Calculations on an Ag_{C} center in 4H-SiC (4H, hexagonal carbon site, +3 charge state, defect density 1e20 cm⁻³, electron-phonon scattering neglected) with r2SCAN + T-matrix and Boltzmann transport (remark: this method missed its lab check on dopants that give free carriers; the defect's scattering is probably a little low) yield an average inverse phonon lifetime due to defects at 2 THz of 610 ns⁻¹, an average inverse phonon lifetime due to defects at 3 THz of 11 ns⁻¹, an average inverse phonon lifetime due to defects at 4 THz of 12 ns⁻¹, an average inverse phonon lifetime due to defects at 6 THz of 35 ns⁻¹, an average inverse phonon lifetime due to defects at 8 THz of 110 ns⁻¹ and an average inverse phonon lifetime due to defects at 12 THz of 140 ns⁻¹.